1. TaSn3S8 (C2/m): HSE06+D3(BJ) density of states within about 0.4 eV of the Fermi level 0.114 states/eV per atom